First-principles data

compound	space group	system	method	remark	isotropic aggregate V_P [km/s]	transverse elastic wave velocity in the polycrystal [km/s]	elastic Debye temperature θ_D [K]	measured
FeIrTaTi	F-43m	-	MACE-MPA-0 (machine-learned potential)	-	4.361	1.899	258.9	-
FeV2	I4/mmm	keeping the V2Ru lattice	GGA-PBEsol	-	5.810	3.167	447.6	-
MnCo4Al2Cd	Pmmm	-	GGA-PBEsol	-	6.214	3.381	490.9	-
MnFe3N4	P-43m	-	PET-OMat-S (machine-learned potential)	-	7.200	2.873	458.1	-
GeSi2Sn3	C222	-	PET-OMat-S (machine-learned potential)	-	4.427	2.642	284.5	-
CoMnRhTa	I-4m2	-	GGA-PBEsol	-	5.311	2.834	400.5	-
CaGeLi2	Fm-3m	-	r²SCAN	-	5.269	3.212	404.0	-
AlIr2Sc	Fm-3m	-	PET-MAD-S 1.6 (machine-learned potential)	-	5.209	2.946	394.9	-
Mg2NSc6	Fm-3m	-	PET-MAD-S 1.6 (machine-learned potential)	-	6.214	3.427	412.5	-
BaHgSiSr	F-43m	-	PET-OMAD-S (machine-learned potential)	-	3.162	1.833	194.2	-
Heusler Co2FeGa	-	-	SevenNet-0 (machine-learned potential)	-	5.346	2.542	374.9	-
C15 Co2Nb	Fd-3m	-	PET-OMat-S (machine-learned potential)	-	6.166	3.474	493.9	Debye temperature = 495 K (MgCu2 type, calorimetric, extrapolated to 0 K)
Co3IrNi2	P2/m	-	r²SCAN	-	5.207	2.587	383.3	-
Co4N12OP6	I-43m	-	PET-OMat-S (machine-learned potential)	not the ground state	8.147	4.479	658.8	-
InV4Cu3O12	Im-3	-	PET-OMat-S (machine-learned potential)	-	7.047	3.280	507.4	-
Ru7V	Fm-3m	-	GGA-PBEsol	-	6.900	3.884	542.6	-